Within hybrid DFT (HSE06), the (Ge_Ga–Cd_Ga) defect complex in GaN (charge +1, spin 1/2, about C1 symmetry, nucleus: Ga with 4 N at 1.93 to 1.97 Å, 5.16 Å from the atom with the most spin) is found to have a quadrupole coupling eQVzz/h of ⁶⁹Ga of 4.19 MHz, a field-gradient asymmetry η of 0.32, a net spin on the atom (in its Voronoi cell) of 0.002 electrons, a net s spin on the atom (in its PAW sphere) of -0.001 electrons, a net p spin on the atom (in its PAW sphere) of 0.002 electrons and a net d spin on the atom (in its PAW sphere) of 0.002 electrons.